DFT results

zinc-blende BP in F-43m, carriers: holes by PBEsol, with HSE06's band energies => full-matrix-element hole mobility along the axis where it is largest 1100 cm² V⁻¹ s⁻¹, p-type weighted mobility μp(md*/m0)^(3/2) 940 cm² V⁻¹ s⁻¹, momentum scattering time of holes 270 fs, p-type Seebeck coefficient magnitude predicted by that model for 10¹⁸ carriers/cm³ 440 μV K⁻¹, percentage of hole resistivity due to acoustic phonon scattering (rounded to the nearest 5%) 55 %, valence-band DOS mass m*_DOS based on HSE06 band energies 0.92 m₀